[DFT-r2SCAN] cubic SiC (3C, F-43m) doped with 7.6×10²⁰ cm⁻³ V (1.56% of the Si sites), ordered neutral dopants, r2SCAN lattice parameters of the pristine host, site symmetry -42m, spin-orbit coupling neglected (remark: not checked against measurements; another form is close in energy, and other methods may prefer it): band centre of the minority-spin V d states in the conduction band above the VBM = 3.14 eV, bottom of the V d level in the conduction band in the minority-spin channel, referenced to the valence band maximum = 2.42 eV, upper edge of the minority-spin V d resonance in the conduction band relative to the VBM = 3.93 eV, occupancy of the minority-spin V d level in the conduction band = 0.0 %, V site projection of the spin-minority V d-derived conduction-band state = 54 %